AgZn2GaTe4 (I-42m), holes | r2SCAN + spin-orbit coupling | peak thermoelectric power factor per relaxation time at room temperature 5.6 ×10¹⁰ W/(m K² s) | peak thermoelectric power factor per relaxation time at 600 K 17 ×10¹⁰ W/(m K² s) | peak thermoelectric power factor per relaxation time at 900 K 32 ×10¹⁰ W/(m K² s)